Simulation summary

DFT (r2SCAN) predicts that Ag3O [P-31m] has a density of states within about 0.4 eV of the Fermi energy of 0.169 states/eV per atom.
DFT (PBEsol) gives In3AsS3 [Cm] (remark: doubtful: the gap is so narrow that the bands may be inverted) a conduction-band effective mass of 0.09 m_0.